Calculated properties

[r²SCAN+rVV10] α-cristobalite SiO2(101) slab terminated by 4.9 single Si–OH groups per nm² of surface, etch step (*O)3ZrF + H2O(g) → (*O)2ZrF(OH)···*OH (H2O adding across the Zr-O back bond; Zr in place of the reacting Si atom), 1.63 nm² supercell (remark: not checked against measurements): adsorption energy ΔE_ads of the unreacted species (more negative = more strongly bound) = -1.10 eV, relative energy of the product (separated reactants = 0) = -0.40 eV, energy of reaction from isolated reactants to product at the most favorable site sampled = -0.79 eV
[RPBE//r²SCAN+rVV10] otherwise H-covered Si(001) with a (2×1) reconstruction, reaction GeH3CH3(g) → GeH2CH3* + H* (dissociative adsorption) at the two atoms of one dimer (bare Si and bare Si), surface cell area 2.36 nm² (remark: not checked against measurements): E_ads of the unreacted molecule (negative = bound) = -0.03 eV, product energy referenced to the separated reactants = -1.84 eV
[RPBE//r²SCAN+rVV10] hydroxylated α-Al2O3(0001), with 15.3 bridging OH per nm², reaction O-H* + SiMe2(NMe2)2 → O-SiMe2(NMe2)* + HNMe2 (first ligand exchange), 1.37 nm² cell (remark: not checked against measurements): E_ads of the unreacted molecule (negative = bound) = 0.59 eV, ΔE_rxn from the separated reactants to the separated products = 0.14 eV, E_rxn with the gaseous product still adsorbed, relative to the separated reactants = 0.31 eV, desorption energy of the gaseous product = -0.17 eV
[r²SCAN+rVV10] clean Si(001)-2×1 with a single P atom at the nearest non-bonded equivalent surface site, reaction Si2H6(g) → Si2H5* + H* (dissociative adsorption) at the two atoms of one dimer (bare Si and bare Si), surface cell area 2.36 nm² (remark: not checked against measurements): E_ads of the unreacted molecule (negative = bound) = -0.65 eV, product energy referenced to the separated reactants = -2.61 eV
[RPBE//r²SCAN+rVV10] pristine (101) facet of anatase TiO2, etch step Br2(g) → Br (on 1 O) + Br (on 1 Ti) (Br2 breaking its Br-Br bond), 1.16 nm² supercell (remark: not checked against measurements): adsorption energy ΔE_ads of the unreacted species (more negative = more strongly bound) = 0.14 eV, relative energy of the product (separated reactants = 0) = 1.13 eV
[r²SCAN+rVV10] Mo(110), with half a layer of O in threefold hollows (2×1), etch step *Mo + *OH + HCl(g) → *Mo-Cl + H2O(g) (HCl turning OH into H2O; once the site has reacted with 1 HCl), surface unit cell of 1.12 nm² (remark: not checked against measurements): adsorption energy E_ads prior to reaction, with negative values for exothermic adsorption = -0.48 eV, ΔE_rxn (separated reactants → separated products) = -0.29 eV, lowest reaction energy found among the sites, separated reactants to separated products = -0.50 eV, energy change from the separated reactants to the products as adsorbed, desorption not included = -1.12 eV
[r²SCAN+rVV10] H-covered 4H-SiC(0001) with one adatom bound to each topmost Si, etch step (*C)3SiH + HCl(g) → (*C)3SiCl + H2(g) (HCl replacing H), 0.98 nm² supercell (remark: not checked against measurements; on the hexagonally stacked one of this polytype's two terraces): adsorption energy ΔE_ads of the unreacted species (more negative = more strongly bound) = -0.12 eV, ΔE (separated reactants → separated products) = -0.98 eV, energy of reaction from infinitely separated reactants to surface-bound products prior to desorption = -1.01 eV, desorption energy of the gas-phase product = 0.03 eV
[RPBE//r²SCAN+rVV10] OH-covered wurtzite ZnO(0001) with 5.6 bridging OH groups per nm², reaction O-H* + Sn(NMe2)4 → O-Sn(NMe2)3* + HNMe2 (first ligand exchange), surface cell area 1.08 nm² (remark: not checked against measurements; the polar slab has an unscreened field): E_ads of the unreacted molecule (negative = bound) = 0.43 eV, ΔE_rxn from the separated reactants to the separated products = -0.28 eV, overall reaction energy at the best site found, separated reactants to separated products = -0.24 eV, E_rxn with the gaseous product still adsorbed, relative to the separated reactants = 0.25 eV, desorption energy of the gaseous product = -0.52 eV
[ωB97M-V//r²SCAN+rVV10] otherwise clean mixed-dimer InP(001)-(2×4) surface, reaction H2(g) + CH3* → H* + CH4(g) (exchange with a surface group; the molecule's H atom bonds to the surface group's C atom, and the rest of the molecule stays on the surface) at a surface In atom, H bonded to a neighbouring P, A = 2.77 nm² per cell (remark: not checked against measurements): E_ads of the unreacted molecule (negative = bound) = -0.07 eV, ΔE_rxn from the separated reactants to the separated products = -0.49 eV, E_rxn with the gaseous product still adsorbed, relative to the separated reactants = -0.63 eV, desorption energy of the gaseous product = 0.14 eV
[rev-vdW-DF2//r²SCAN+rVV10] fluorinated m-HfO2(-111), F areal density 18.3 × 10¹⁴ cm⁻², ligand transfer F* + Al(CH3)3 → CH3* + AlF(CH3)2, which hands CH3 to a top Hf atom (originally bonded to 5 F and 3 O), surface unit cell of 1.31 nm² (remark: not checked against measurements; the starting site has a lower form; the surface is metastable, as it has a lower form): adsorption energy E_ads prior to reaction, with negative values for exothermic adsorption = -0.61 eV, ΔE_rxn (separated reactants → separated products) = 0.22 eV, energy change from the separated reactants to the products as adsorbed, desorption not included = -1.19 eV, product desorption energy = 1.41 eV
[rev-vdW-DF2//r²SCAN+rVV10] clean NiSi(010) (Pnma setting, b the shortest axis), etch step SF6(g) → 2 F (each on 1 Si) + SF4 (on 1 Ni), where the SF4 is held only through its F, with no bond from its S to the surface (SF6 breaking its S-F bond), surface unit cell of 1.13 nm² (remark: not checked against measurements; the surface is metastable, as it has a lower form): adsorption energy E_ads prior to reaction, with negative values for exothermic adsorption = -0.19 eV, energy of reaction, separated reactants to product = -5.04 eV
[rev-vdW-DF2//r²SCAN+rVV10] Cl-terminated Ge(100)-(2×1) (one Cl per dimer atom), etch step (*Ge)2(*GeCl)GeCl + Br2(g) → (*Ge)2GeBrCl + *GeBrCl (Br2 breaking the Ge-Ge dimer bond), 1.28 nm² supercell (remark: not checked against measurements): adsorption energy ΔE_ads of the unreacted species (more negative = more strongly bound) = -0.21 eV, relative energy of the product (separated reactants = 0) = -1.04 eV
[r²SCAN+rVV10] β-Si3N4(0001) substrate with reactive-site densities of 6.0 NH2/nm² and 6.0 NH/nm², reaction N-H* + B2H6 → N-B2H5* + H2 (first ligand exchange), surface cell area 1.50 nm² (remark: not checked against measurements): E_ads of the unreacted molecule (negative = bound) = -0.33 eV, overall reaction energy at the best site found, separated reactants to separated products = -1.26 eV
[RPBE//r²SCAN+rVV10] (2×1)-reconstructed Si0.5Ge0.5(100) surface with each dimer atom terminated by one hydrogen atom, etch step (*Si)2Si(OH)2 + H2O(g) → (*Si)Si(OH)3 + *SiH (H2O breaking the Si-Si back bond; once the site has reacted with 1 H2O), Si site with initial bond lengths Si–O 1.64 and 1.65 Å, Si–Si 2.36 and 2.36 Å, cleavage of the 2.36 Å bond, 1.22 nm² surface cell (remark: not checked against measurements; one random arrangement of the alloy): adsorption energy ΔE_ads of the unreacted species (more negative = more strongly bound) = -0.16 eV, relative energy of the product (separated reactants = 0) = -0.38 eV
[RPBE//r²SCAN+rVV10] clean 2×1 surface of pseudomorphic Si0.75Ge0.25(001) with the Si in-plane lattice parameter (in-plane strain −1.0%), reaction AsH3(g) → AsH2* + H* (dissociative adsorption) at the two atoms of one dimer (bare Si and bare Si), surface cell area 2.36 nm² (remark: not checked against measurements; one random arrangement of the alloy): E_ads of the unreacted molecule (negative = bound) = -0.40 eV, product energy referenced to the separated reactants = -1.79 eV
[rev-vdW-DF2//r²SCAN+rVV10] α-AlF3(01-12) at its fivefold site, ligand transfer F* + SnCl4 → Cl* + SnFCl3, which hands Cl to a top Al atom (originally bonded to 5 F), 1.92 nm² cell (remark: not checked against measurements): adsorption energy E_ads prior to reaction, with negative values for exothermic adsorption = -1.10 eV
[RPBE//r²SCAN+rVV10] diamond(111), with one H on each top C atom, reaction C-H* + SiMe3(NMe2) → C-SiMe3* + HNMe2 (ligand exchange on a hydrogen-ended surface), surface cell area 0.88 nm² (remark: not checked against measurements): E_ads of the unreacted molecule (negative = bound) = 0.27 eV, ΔE_rxn from the separated reactants to the separated products = 2.17 eV, E_rxn with the gaseous product still adsorbed, relative to the separated reactants = 2.31 eV, desorption energy of the gaseous product = -0.13 eV
[RPBE//r²SCAN+rVV10] fluorinated monoclinic ZrO2(-111), with 18.0 F per nm², etch step *ZrF5 + HF(g) → *ZrF5-F + H (on 1 O) (HF splitting its H-F bond), 1.33 nm² supercell (remark: not checked against measurements; the surface is metastable, as it has a lower form): adsorption energy ΔE_ads of the unreacted species (more negative = more strongly bound) = 0.01 eV
[RPBE//r²SCAN+rVV10] HfF4 (100), ligand transfer F* + HCl → Cl* + HF, which hands Cl to a top Hf atom (originally bonded to 6 F), surface unit cell of 1.52 nm² (remark: not checked against measurements): adsorption energy E_ads prior to reaction, with negative values for exothermic adsorption = 0.15 eV, ΔE_rxn (separated reactants → separated products) = 0.36 eV, energy change from the separated reactants to the products as adsorbed, desorption not included = 0.42 eV, product desorption energy = -0.07 eV
[rev-vdW-DF2//r²SCAN+rVV10] unpassivated Al(111) surface, reaction SiMe3(NMe2) → SiMe3* + NMe2* (dissociative adsorption), surface cell area 1.10 nm² (remark: not checked against measurements): E_ads of the unreacted molecule (negative = bound) = -0.71 eV, product energy referenced to the separated reactants = -0.23 eV
[RPBE//r²SCAN+rVV10] OH-terminated amorphous InGaZnO4 (6.9 OH/nm²), reaction O-In(acac)2* + H2O → O-In(OH)(acac)* + Hacac (co-reactant's ligand exchange; following O-H* + In(acac)3 → O-In(acac)2* + Hacac; the grafted In is bonded to two O of the surface), surface cell area 1.16 nm² (remark: not checked against measurements; one patch of a glass that a learned potential made): E_ads of the unreacted molecule (negative = bound) = -0.65 eV, ΔE_rxn from the separated reactants to the separated products = 0.14 eV, overall reaction energy at the best site found, separated reactants to separated products = 0.09 eV, E_rxn with the gaseous product still adsorbed, relative to the separated reactants = 0.38 eV, desorption energy of the gaseous product = -0.24 eV